Calculated properties

HSE gives VCo3B2 in P6/mmm a N(E) within ~0.2 eV of EF of 0.412 states/eV per atom.

evGW0@r2SCAN predicts that Zn₂SnPbW₂O₁₂ in No. 147 has a calculated band-gap energy of 2.61 eV.

r²SCAN gives CaHgAs in No. 12 a conduction-band effective mass of 0.18 m₀.

GGA-PBEsol gives KAg₂AuS₂ in No. 15 a conduction-band effective mass of 0.39 m₀.

HSE06+BSE predicts that Mg₂Nb₂O₇ in No. 12 has a binding energy of the lowest Q = 0 exciton of 1.408 eV, an energy of the first bright exciton of 4.051 eV and an index of refraction n at a wavelength of 589 nm accounting for electron-hole attraction of 1.961.

r²SCAN predicts that Ni₃AgSn₂Sb in No. 8 (at 16 GPa) has a cell volume per atom of 15.5 Å^3/atom.

HSE gives γ-Ba₄Ta₂O₉ in No. 176 (uniaxially strained by -2.4% along [11̄00]) a calculated band-gap energy of 5.60 eV.

AM05 predicts that TiAg₂Al in No. 225 (remark: without LO-TO splitting) has a highest-frequency Γ mode without LO–TO splitting of 246 1/cm.

GGA-PBEsol gives RaBi₂O₆ in No. 162 (remark: without LO-TO splitting) a highest-frequency Γ mode without LO–TO splitting of 552 1/cm.

r2SCAN+rVV10+SOC predicts that Pt₉AuSn₂ in No. 123 (+2% biaxial strain parallel to (001)) has a N(E) within ~0.4 eV of EF of 0.750 states/eV per atom.

PBE+U gives Sr₂TiCrO₆ in No. 1 a net spin moment of 0.20 Bohr magnetons per atom.

LDA gives Y3Si in Pm-3m a N(E) within ~0.4 eV of EF of 1.144 states/eV per atom.

r²SCAN gives TiZnCu in No. 191 a cell volume per atom of 13.9 Å^3/atom.

r²SCAN predicts that Li2Ga2SiS6 in Cc (on the lattice of Li2In2SiS6) has an incompressibility of 25 GPa.

HSE06+D3(BJ) gives C₁₀H₁₆N₂O₂ in No. 2 (at 1 GPa) a calculated band-gap energy of 4.12 eV.

SevenNet-l3i5 (machine-learned potential) gives TiPdGe in P-62m (+2.4% uniaxial strain along [0001], other dimensions held) an E_strained − E_unstrained of 5.029 meV per atom and an axial stress under uniaxial loading (tensile positive) of 4.135 GPa.

LAK gives WO₃ in No. 113 (+1.5% biaxial strain parallel to (110)) (remark: doubtful) a hole effective mass (harmonic mean over directions) of 1.673 m₀.

PBEsol+DMFT gives Ti₄SnSb in No. 187 a largest local d moment surviving at long times in the paramagnet of 0.310 μ_B, a maximum equal-time d-shell moment of 1.704 μ_B and a quasiparticle mass renormalization of 1.323.

GGA-PBEsol gives CoCuAuNi2 in P4mm (+1.6% biaxial strain in the (001) plane) a strain perpendicular to the (001) plane of -2.789 %.

LDA gives Mo₄ReS₆Te₄ in No. 160 a calculated band-gap energy of 0.00 eV.

BEEF-vdW gives HfSn₂SSe₅ in No. 156 a conduction-band effective mass of 0.41 m₀.

PET-MAD-S 1.6 (machine-learned potential) gives TlInSe in No. 12 a formation enthalpy of -0.44 eV per atom.

GGA-PBEsol predicts that Fe4CoPdNi2 in I4/mmm has an a-axis length of 3.580 angstrom, a c-axis lattice parameter of 14.25 angstrom, a ρ of 9.203 g/cm³ and a mean distance to the closest neighbouring atom of 2.492 angstrom.

GGA-PBEsol gives Cs₂CoSeSF in No. 8 (uniaxially strained by -1% along [112̄0]) (remark: doubtful: it relaxed to a cell whose proportions differ from the given one's by over 8%) a conduction-band effective mass of 0.80 m₀.